According to HSE06, the Ga–vacancy pair (Ga_Si–v_Si) in diamond cubic Si (lowest formation energy configuration for each q) has a relaxation volume of the defect with charge 0 of -8.2 Å³, a lower bound over defect orientations of the formation energy change per unit tensile biaxial strain in the (001) plane, defect charge 0 of 24 meV/%, a max. slope of formation energy vs. (001) biaxial tensile strain across orientational variants of the defect, charge 0 of 140 meV/%, a dE_f/dε for uniaxial stress ∥ [110] (ε > 0 in tension, q = 0, min. over orientations) of -13 meV/% and a highest slope of formation energy vs. tensile strain among defect orientations, uniaxial stress along [110], charge 0 of 121 meV/%.

According to r2SCAN+rVV10, one Re adatom on the H-saturated 4H-SiC(0001) surface, a single H on each topmost Si atom (reactive adsorption included) (remark: this method missed its lab check; it reacts with the surface, and a lower structure may well be missing) has a −E_ads, relative to the free atom (positive for stable adsorption) of 3.14 eV.

According to LAK on r2SCAN geometries, an H atom (neighbours Ga at 1.54 Å (which has 3 O), Zn at 2.16 Å (4 O); nearest O at 2.37 and 2.79 Å) at interstitial H (charge -1; as H on metal; nearest metals Ga at 1.5 Å, Zn at 2.2 Å, Ga at 2.7 Å, Ga at 3.2 Å and Zn at 3.7 Å) in Ga-Zn-O in the amorphous phase (Ga:Zn at. ratio 2:1) (remark: such values missed their lab check, which had only other elements; a learned potential made the glass; usually not the lowest form at this charge) has a NQCC C_Q for ²H of 0.083 MHz and an asymmetry parameter η of the electric field gradient tensor of 0.10.

At the HSE06-D3(BJ)//r2SCAN+rVV10 level, the ligand transfer F* + B(CH3)3 → CH3* + BF(CH3)2, which hands CH3 to a top Mg atom (originally bonded to 5 F) on MgF2 (110) surface (1.58 nm² surface cell) (remark: not checked against measurements) shows an E_ads before reaction (negative = bound) of -0.80 eV, an energy change from the separated reactants to the products as adsorbed, desorption not included of 1.25 eV and a reaction energy with the surface in its lowest-energy configuration found, separated reactants to separated products of 1.86 eV.

According to a mean-field microkinetic model on r2SCAN+rVV10//rev-vdW-DF2 (worse than guessing on published processes), thermal ALD of TiSi2 on Si/Ti-terminated C54-TiSi2(131) (axes a < b < c) from TiBr4, then SiH4, then H2 (doses: 10 Pa for 2 s then 100 Pa for 10 s then 100 Pa for 10 s, with 5 s purges) (remark: this model missed its lab check; some by-products' volatility is assumed; saturation is unsure, as dense layers rebuild the surface; self-limited growth) has a net Si atom uptake per ALD cycle at 400 °C of 0.32 atoms/nm² and a net Ti atom uptake per ALD cycle at 400 °C of 0.16 atoms/nm².

According to dielectric-dependent r2SCAN hybrid on r2SCAN geometries, N substituting for P at the B core of a 30° Shockley partial in BP (F-43m) (Burgers vector 1/6⟨112⟩, line along ⟨110⟩, glide plane (111), core structure: glide set, with its core atoms paired along the line, one defect per 12.8 Å of line) (remark: the same calculation in r2SCAN missed its lab check in Si) has a binding energy to the dislocation in charge state 0 (positive = attractive) of 0.64 eV.

At the transition-state theory on HSE06-D3(BJ)//r2SCAN+rVV10 level, the etch step (*N)2(*NH)SiF + HCl(g) + NH3(g) → (*N)2SiClF···*NH2 + NH3(g) (HCl adding across the Si-N back bond (to *NH), with NH3 as the proton's relay) on β-Si3N4(0001) with 6.0 × 10¹⁴ NH2/cm² and 6.0 × 10¹⁴ NH/cm² (1.50 nm² surface cell) (remark: r2SCAN+rVV10 missed its lab check on barriers; a higher saddle may lie on the way; a proton is already shared or passed in the adsorbed state; the saddle covers only a later part of the step) shows a log10 of the forward rate constant (s⁻¹) at 25 °C, starting from the adsorbed reactant of -36.2, a log10 of the forward rate constant (s⁻¹) at 250 °C, starting from the adsorbed reactant of -15.2 and a log10 of the forward rate constant (s⁻¹) at 600 °C, starting from the adsorbed reactant of -4.1.

At the r2SCAN with HSE06 band edges level, an Ag-for-Zn substitution in ordered Mg0.25Zn0.75Se (P-43m) (chemically ordered alloy, elemental reservoirs (Δμi = 0 for all species)) (remark: not checked against measurements) shows an E_form (EF at midgap) of 1.80 eV and a stable charge state q at midgap EF of -1 e.

According to r2SCAN on r2SCAN+rVV10 geometries, one N2 molecule in GeS2 in non-crystalline form (at one supercell's bottleneck, with a closest N–S contact of 2.93 Å and its centre 2.5 Å from the nearest atom of the empty host) (remark: not checked against measurements; a learned potential made the glass) has a permeation activation energy EP (maximum along the most favorable pathway through the glass, measured from the free gas) of 0.72 eV and a diffusion barrier (highest point on the lowest-barrier path through the glass, relative to the lowest-energy site) of 0.82 eV.

According to r2SCAN, substitutional Sc on an Hf site near the amorphous HfO2/amorphous InGaZn4O7 interface (in a-HfO2 at 0.7 Å from interface 1, site with 5 bonds to O, EF set at the a-InGaZn4O7 valence-band edge, against hcp Sc and hcp Hf phases) (remark: one site in one model; not checked against measurements) has a defect formation energy in charge state +1 of 1.41 eV, a defect formation energy in charge state 0 of 1.90 eV and a defect formation energy in charge state -1 of 2.57 eV.

According to r2SCAN, Bi diffusion via vacancies in CuAl2 (I4/mcm) (substituting for Al, as a complex with a vacant Al site) has a m_Bi, lowest-energy state of 0 μB, a ground-state relaxation volume of 5.9 Å³, a d_min(Bi-Cu) in the lowest-energy configuration of 2.94 Å and a d_min(Bi-Al) in the lowest-energy configuration of 2.96 Å.

According to HSE06-D3(BJ)//r2SCAN+rVV10, the etch step (*Ge)(*GeH)2Ge• + FNO(g) → (*Ge)(*GeH)2GeF + NO(g) (the dangling bond taking F from FNO) on hydrogen-terminated germanium (110) with one Ge-H bond per top-layer atom (1.36 nm² surface cell) (remark: its k-points omit Γ, so the gap may be too wide) has a calculated gap between the highest occupied and lowest unoccupied levels of the thin slab before reaction, including surface states of 1.14 eV, a pre-reaction highest occupied energy level of the slab with respect to vacuum of -5.04 eV, a vacuum-referenced lowest unoccupied eigenvalue of the slab prior to the step of -3.90 eV, a calculated thin-slab band gap including surface states after the reaction step and removal of any gaseous product of 2.48 eV, a slab HOMO energy vs. vacuum after reaction, with any gas-phase product removed of -5.35 eV and an E_LUMO of the reacted slab (E_vac = 0, any gas product removed) of -2.88 eV.

At the transition-state theory on rev-vdW-DF2 with r2SCAN+rVV10's prefactor level, a single tantalum adatom supported on monolayer HfS2 in the 1T phase (remark: the same calculation in r2SCAN+rVV10 missed its lab check on barriers) shows a k_hop per path along the easiest direction (T = 25 °C) of 0.00021 s⁻¹, a k_hop per path along the easiest direction (T = 100 °C) of 0.40 s⁻¹, a k_hop per path along the easiest direction (T = 250 °C) of 2100 s⁻¹ and a k_hop per path along the easiest direction (T = 400 °C) of 250000 s⁻¹.

At the rev-vdW-DF2 level, an adsorbed aluminum atom on a freestanding β-Sb monolayer shows a most stable charge state for EF at midgap of 0.00 e.

According to LAK on r2SCAN geometries, a Ga atom (bonded to 5 O at 1.84 to 2.22 Å) in In-Ga-Zn oxide (amorphous, 1:4:1 metal atomic ratio) (undefected host, quenched structure no. 4) (remark: such values missed their lab check; a learned potential made the glass) has a ⁷¹Ga C_Q of -6.7 MHz.

According to rev-vdW-DF2, the band of the torsion of CH3 bonded to N (mixed with the skeletal bend at N bonded to two C and Si; one mode per cell) at the reacting site after the step Hf-O-H* + SiH(NMe2)3 → Hf-O-SiH(NMe2)2* + HNMe2 (earlier: HfCl4 binds at O-H and loses Cl as HCl, then H2O replaces the grafted group's Cl with OH, releasing HCl (three times)) on α-cristobalite SiO2(101) slab bearing 4.9 single silanols (≡Si-OH) per square nanometer of surface (cell area 1.6 nm²) (remark: not checked against measurements; the product may have lower forms) has an integrated IR absorption intensity per cell, polarised along the surface normal of 2.1 km/mol.

According to r2SCAN molecular dynamics, one impact of a neutral 25 eV He atom on pristine W(100) (normal incidence, impact line 1.86 Å from one top W atom and 1.99 Å from another top W atom, slab at 0 K) (remark: not checked against measurements; one trajectory, not a mean) has a relaxed helium depth below the host's highest atom, negative above it, for the atom that stays of 5.4 Å, a distance from the He that stays to the nearest W atom (after relaxing) of 1.90 Å and a number of bonds of the slab remaining broken among retained atoms, after relaxation of 0.00.

At the HSE06 on r2SCAN geometries level, an O atom (bonded to 4 Ga; 3.93 Å from the defect) at an O vacancy (charge +2; the missing O was bonded to 3 Ga; nearest metals Ga at 2.1 Å, Ga at 2.1 Å, Ga at 2.2 Å, Ga at 3.1 Å and Ga at 3.1 Å) in am-Ga2O3 (remark: such values missed their lab check; a learned potential made the glass) shows a ¹⁷O NMR quadrupolar coupling parameter C_Q of 2.11 MHz.

At the ωB97M-V/SMD//B3LYP-D4 level, the intermediate in the aqueous cleavage of the In-N bond of In(NH2)2(NH3)-NHIn(NH2)2(NH3) (a cluster model of InN) by H2O2 (keeping its O-O bond) (3 further explicit waters, etchant at 1 mol/L, a path on which the metal first binds the new group; at this point: with the bond whole and a new group other than water on the metal) shows an In(central)–N(leaving) Wiberg index of 0.41, an intrinsic atomic orbital partial charge on the central indium atom of 1.44 e and an IAO charge q(N) of the leaving atom of -1.00 e.

According to rev-vdW-DF2, a layer of adsorbed CH3CH(CH2)CH3 on Al-terminated D0₂₃-ZrAl3(110) (surface cell area 1.47 nm²) (remark: not checked against measurements) has a mean energy of formation per adsorbate from CH4(g) and H2(g) at 4.8 per nm² of 2.22 eV and a mean energy of formation per adsorbate from CH4(g) and H2(g) at 5.4 per nm² of 2.48 eV.

At the r2SCAN level, a Fe-for-Si substitution in sinoite (Si2N2O) (net spin moment: 5 μB for charge -1, 4 μB for charge -2) (remark: such barriers missed their lab check, and real ones can be far lower) shows a classical barrier to electron trapping by the defect in charge state -1, from configuration-coordinate curves of 0.17 eV and a Marcus barrier for conduction-band electron capture by the -1 charge state of 0.14 eV.

At the rev-vdW-DF2 level, the decomposition of adsorbed SiHCl3 to adsorbed SiHCl2 and adsorbed Cl on silicon-terminated tetragonal WSi2(112) with 8.0 preadsorbed chlorine atoms per square nanometer (surface cell area 1.24 nm²) (remark: this method missed its lab check on clean surfaces' barriers; the layer has a lower arrangement that the search missed; the surface itself rearranges; counts from the reactant's rearranged layer; the top may be too high, as its layer is in a higher form than the reactant's; may include a further rebuilding of the surface) shows an ETS relative to the gas-phase reactant of 3.28 eV and a difference in gas-referenced transition-state energy between the covered and clean surfaces (covered − clean) of 3.15 eV.

At the RPBE//r2SCAN+rVV10 level, the reaction SiH2(NHtBu)2 → SiH2(NHtBu)* + NHtBu* (dissociative adsorption) on bare α-Al2O3(0001) (1.37 nm² supercell) (remark: not checked against measurements; other bonds change too) shows a reaction energy ΔE (separated reactants → product) of -1.58 eV.

At the r2SCAN level, V_O–H complex near the a-HfO2/a-SiO2 interface (5.5 Å into the a-SiO2 from interface 1) (remark: one site in one model; a metastable level in HSE06; the same calculation in HSE06 missed its lab check) shows a (+1/0) charge transition level above the VBM of amorphous HfO2 of 3.56 eV.